First-principles data

PBEsol run on orthorhombic Pt₂Rh₂CuAl₃ (Pmmm), 1 + 1 superlattice finished: DOS within ~0.4 eV of EF = 0.284 states/eV per atom
r2SCAN run on rhombohedral Hg₄SrAs₂ (R3̄m) finished: DOS within ~0.4 eV of EF = 0.317 states/eV per atom
rSCAN run on orthorhombic TiCoGe (Pnma) finished: DOS within ~0.4 eV of EF = 0.714 states/eV per atom
WC run on CrTi2HfC2N2 (Cm), 2 + 2 superlattice finished: DOS within ~0.4 eV of EF = 0.321 states/eV per atom, DOS spin polarization near EF = 0.31 %, highest spin moment of any atom = 1.888 Bohr magnetons
vdW-DF3-opt2 run on PtPdGe (P4/nmm) finished: DOS within ~0.4 eV of EF = 0.191 states/eV per atom
PBEsol run on rhombohedral V₃Mo₃RhGa (R3), 1 + 1 superlattice finished: DOS within ~0.4 eV of EF = 1.105 states/eV per atom
BEEF-vdW run on monoclinic TiWCoCu (Pm) finished: DOS within ~0.4 eV of EF = 0.793 states/eV per atom, DOS spin polarization near EF = -5.24 %
WC run on cubic CrCo₂In (Fm3̄m) finished: DOS within ~0.4 eV of EF = 1.163 states/eV per atom, DOS spin polarization near EF = 65.12 %, highest spin moment of any atom = 1.706 Bohr magnetons, MAE (positive for easy axis) = 0.000 meV/atom, magnetocrystalline anisotropy energy per unit volume (positive values favor an easy axis) = 0.000 MJ/m³, orbital part of the moment on the most strongly magnetic element = 0.009 Bohr magnetons
WC run on hexagonal SrCuP (P6̄m2) finished: DOS within ~0.4 eV of EF = 0.257 states/eV per atom
PBEsol run on Sr2AgMg (P21/m) finished: DOS within ~0.4 eV of EF = 0.794 states/eV per atom
PBEsol run on trigonal Sc₃Cu₂ (P3̄m1) finished: DOS within ~0.4 eV of EF = 1.099 states/eV per atom
PBEsol run on CaRu2Ni3 (P6/mmm) finished: DOS within ~0.4 eV of EF = 1.468 states/eV per atom, DOS spin polarization near EF = -12.09 %, highest spin moment of any atom = 0.318 Bohr magnetons
AM05 run on orthorhombic SrLaCo (Cmcm) finished: DOS within ~0.4 eV of EF = 1.365 states/eV per atom
optB86b-vdW run on hexagonal Cr₃Ge (P6₃/mmc) finished: DOS within ~0.4 eV of EF = 1.081 states/eV per atom
r²SCAN+rVV10 run on trigonal VCrN (P31m), 1 + 1 superlattice finished: DOS within ~0.4 eV of EF = 0.863 states/eV per atom
PBEsol+D3(BJ) run on orthorhombic Au₃InBiSb (Cmme), 2 + 2 superlattice finished: DOS within ~0.4 eV of EF = 0.457 states/eV per atom